1. gaseous La(SMe)3: PBE0-D3(BJ) d(La-S), centre to ligand 2.664 Å, q_IAO of the central La 0.91 e, Bader charge of the central La atom 1.90 e